Calculated properties

amorphous Si3N4 with 4.3 NH2 and 4.3 NH per nm², MoCl5 adsorbed on a full inhibitor layer of acetylacetone (enol) (bound by Hacac + NH2* → C5H7O2* + NH3; 3.4 per nm²), 1.16 nm² cell, gas at 10 Pa / transition-state theory on rev-vdW-DF2//r²SCAN+rVV10 (remark: not checked against measurements; one patch of a glass that a learned potential made; the slab has a lower form; with estimated vibrations) / log10 of the equilibrium site occupancy (fraction of sites) by the intact molecule at 400 °C, neglecting reactions -5.3
bare (0001) face of ruthenium, HfCl4 adsorbed on a full inhibitor layer of pivalic acid (bound by tBuCOOH → C5H9O2* + ½ H2; 3.8 per nm²), 1.57 nm² supercell, gas pressure 10 Pa / transition-state theory on r²SCAN+rVV10 (remark: not checked against measurements; with estimated vibrations) / log10 of the equilibrium site occupancy (fraction of sites) by the intact molecule at 250 °C, neglecting reactions -7.9
amorphous HfO₂ slab with a surface OH density of 6.7 nm⁻² after a single ligand exchange between Ru(EtCp)2 and O-H* giving O-Ru(EtCp)* and HEtCp, H2 adsorbed, 1.19 nm² supercell, gas pressure 10 Pa / transition-state theory on rev-vdW-DF2//r²SCAN+rVV10 (remark: not checked against measurements; one patch of a glass that a learned potential made; the adsorbed molecule has a nearly broken bond; the reference surface relaxed to a lower form) / log10 of the equilibrium site occupancy (fraction of sites) by the intact molecule at 250 °C, neglecting reactions -9.5
a-SiO₂ with a surface OH coverage of 4.1 per nm², bis(ethylcyclopentadienyl)ruthenium adsorbed on a full inhibitor layer of dichlorodimethylsilane (bound by SiMe2Cl2 + H* → SiC2H6Cl* + HCl; 2.8 per nm²), less one molecule per cell,, 1.45 nm² supercell, gas pressure 10 Pa / transition-state theory on HSE06-D3(BJ)//r²SCAN+rVV10 (remark: not checked against measurements; one patch of a glass that a learned potential made; the slab has a lower form; with estimated vibrations) / log10 of the equilibrium site occupancy (fraction of sites) by the intact molecule at 250 °C, neglecting reactions -6.2
bare Cu(111), (cyclopentadienyl)tris(dimethylamido)hafnium adsorbed on a full inhibitor layer of acetic acid (bound by AcOH → C2H3O2* + ½ H2; 6.7 per nm²), 1.48 nm² cell, gas at 10 Pa / transition-state theory on optB88-vdW//r²SCAN+rVV10 (remark: not checked against measurements; with estimated vibrations) / log10 of the equilibrium site occupancy (fraction of sites) by the intact molecule at 250 °C, neglecting reactions -8.7
bare Mo(110), Mo(CO)6 adsorbed on a full inhibitor layer of pyrrole (bound by pyrrole → C4H4N* + ½ H2; 4.6 per nm²), 1.54 nm² cell, gas at 10 Pa / transition-state theory on rev-vdW-DF2//r²SCAN+rVV10 (remark: not checked against measurements; with estimated vibrations) / log10 of the equilibrium site occupancy (fraction of sites) by the intact molecule at 250 °C, neglecting reactions -8.7
a-Ta₂O₅ with a surface OH coverage of 4.7 per nm², tricarbonyl(trimethylenemethane)ruthenium adsorbed on a full inhibitor layer of aniline (bound by aniline + OH* → C6H6N* + H2O; 3.9 per nm²), less one molecule per cell,, 1.27 nm² supercell, gas pressure 10 Pa / transition-state theory on ωB97M-V//r²SCAN+rVV10 (remark: not checked against measurements; one patch of a glass that a learned potential made; the slab has a lower form; with estimated vibrations) / log10 of the equilibrium site occupancy (fraction of sites) by the intact molecule at 250 °C, neglecting reactions -7.5
amorphous Al2O3 with 7.2 OH per nm², tetrakis(dimethylamido)molybdenum adsorbed, 1.11 nm² cell, gas at 10 Pa / transition-state theory on optB88-vdW//r²SCAN+rVV10 (remark: not checked against measurements; a lower, reacted state exists; a structure isn't fully relaxed; one patch of a glass that a learned potential made; the slab has a lower form) / log10 of the equilibrium site occupancy (fraction of sites) by the intact molecule at 250 °C, neglecting reactions -4.5
bare cubic TaN(100), distorted, MoO2Cl2 adsorbed, 1.54 nm² supercell, gas pressure 10 Pa / transition-state theory on rev-vdW-DF2//r²SCAN+rVV10 (remark: not checked against measurements; its electronic state is in doubt; the ideal slab's distortion is peculiar to this cell) / log10 of the equilibrium site occupancy (fraction of sites) by the intact molecule at 250 °C, neglecting reactions 0.0
bare (110) face of tungsten, MoF6 adsorbed on a full inhibitor layer of 3-hexyne (bound by hexyne → C6H9* + ½ H2; 3.4 per nm²), less one molecule per cell,, 1.48 nm² supercell, gas pressure 10 Pa / transition-state theory on optB88-vdW//r²SCAN+rVV10 (remark: not checked against measurements; with estimated vibrations) / log10 of the equilibrium site occupancy (fraction of sites) by the intact molecule at 400 °C, neglecting reactions 0.0
a-InGaZnO₄ with a surface OH coverage of 6.9 per nm², bis(ethylcyclopentadienyl)ruthenium adsorbed on a full inhibitor layer of (dimethylamino)trimethylsilane (bound by SiMe3(NMe2) + H* → SiC3H9* + C2H7N; 3.4 per nm²), less one molecule per cell,, 1.16 nm² supercell, gas pressure 10 Pa / transition-state theory on optB88-vdW//r²SCAN+rVV10 (remark: not checked against measurements; one patch of a glass that a learned potential made; the slab has a lower form; with estimated vibrations) / log10 of the equilibrium site occupancy (fraction of sites) by the intact molecule at 250 °C, neglecting reactions -5.4
hydroxylated monoclinic ZrO2(-111), with 4.5 bridging OH per nm², carrying the product of O-H* + RuCp2 → O-Ru(C5H5)* + CpH, H2 adsorbed, 1.33 nm² cell, gas at 10 Pa / transition-state theory on rev-vdW-DF2//r²SCAN+rVV10 (remark: not checked against measurements; the precursor's own reaction is doubtful) / log10 of the equilibrium site occupancy (fraction of sites) by the intact molecule at 250 °C, neglecting reactions -8.8